DFT results

4H-SiC(0001), with one OH on each top Si atom, ordered monolayer of the silanetriol C10H7F17O3Si (O-H* + R-Si(OH)3 → O-Si(OH)2R* + H2O, R = 1H,1H,2H,2H-perfluorodecyl), 3.49 molecules per nm², 2 per cell by rev-vdW-DF2 (remark: on the hexagonally stacked one of this polytype's two terraces; the silanes aren't cross-linked) → number of gauche defects in the tails 0 per cell, mean number of adsorbate–substrate bonds 1 per molecule, mean molecule–substrate silicon–oxygen bond distance 1.63 Å
(111) face of bare silver, ordered monolayer of the alcohol C4H10O (R-OH → RO* + ½ H2, R = butyl), molecules packed at 3.97 per nm², 2 to a cell by rev-vdW-DF2 → number of gauche defects in the tails 0 per cell, mean number of adsorbate–substrate bonds 3 per molecule, mean molecule–substrate oxygen–silver bond distance 2.31 Å
(0001) face of bare titanium, ordered monolayer of the phosphonic acid C4H11O3P (R-PO(OH)2 → RPO3H* + ½ H2, R = butyl), molecules packed at 3.37 per nm², 1 to a cell by rev-vdW-DF2 (remark: r2SCAN+rVV10's magnetism here may be an artefact; a packing that reacted further is lower, so the layer may not last; without spin, though the layer may be magnetic) → number of gauche defects in the tails 0 per cell, mean number of adsorbate–substrate bonds 4 per molecule, mean molecule–substrate oxygen–titanium bond distance 2.20 Å
bare Ru(0001), ordered monolayer of the amine C10H6F17N (R-NH2 → RNH2*, R = 1H,1H,2H,2H-perfluorodecyl), 2.65 molecules per nm², 1 per cell by rev-vdW-DF2 → number of gauche defects in the tails 0 per cell, mean number of adsorbate–substrate bonds 1 per molecule, N_ads–Ru_surf bond distance 2.23 Å
bare rutile TiO2(110), ordered monolayer of the thiol C10H5F17S (R-SH → RS* + H*, R = 1H,1H,2H,2H-perfluorodecyl, H* on a surface anion), molecules packed at 3.49 per nm², 2 to a cell by rev-vdW-DF2 (remark: sensitive to the slab's thickness; protons moved, so the layer isn't quite the equation's product) → number of gauche defects in the tails 0 per cell, mean number of adsorbate–substrate bonds 1 per molecule, mean molecule–substrate sulfur–titanium bond distance 2.60 Å
bare tetragonal SrTiO3(001), SrO-ended, ordered monolayer of the thiol C10H5F17S (R-SH → RS* + H*, R = 1H,1H,2H,2H-perfluorodecyl, H* on a surface anion), molecules packed at 1.65 per nm², 1 to a cell by rev-vdW-DF2 → number of gauche defects in the tails 1 per cell, mean number of adsorbate–substrate bonds 5 per molecule, mean molecule–substrate fluorine–strontium bond distance 2.96 Å, mean molecule–substrate sulfur–strontium bond distance 3.09 Å
(111) face of bare platinum, ordered monolayer of the phosphonic acid C12H27O3P (R-PO(OH)2 → RPO3H* + ½ H2, R = dodecyl), molecules packed at 5 per nm², 1 to a cell by rev-vdW-DF2 (remark: includes a rearrangement of the surface) → number of gauche defects in the tails 0 per cell, mean number of adsorbate–substrate bonds 2 per molecule, mean molecule–substrate oxygen–platinum bond distance 2.17 Å
unpassivated (10-10) face of wurtzite ZnO, ordered monolayer of the alcohol C10H5F17O (R-OH → RO* + H*, R = 1H,1H,2H,2H-perfluorodecyl, H* on a surface anion), molecules packed at 1.99 per nm², 1 to a cell by rev-vdW-DF2 → number of gauche defects in the tails 0 per cell, mean number of adsorbate–substrate bonds 2 per molecule, mean molecule–substrate oxygen–zinc bond distance 2.03 Å
bare rutile SnO2(110), ordered monolayer of the phosphonic acid C11H26NO3P (R-PO(OH)2 → RPO3H* + H*, R = 11-aminoundecyl, H* on a surface anion), molecules packed at 3.11 per nm², 2 to a cell by rev-vdW-DF2 (remark: sensitive to the slab's thickness; a proton has passed between the heads, so the equation gives their average form) → number of gauche defects in the tails 0 per cell, mean number of adsorbate–substrate bonds 1.5 per molecule, mean molecule–substrate oxygen–tin bond distance 2.09 Å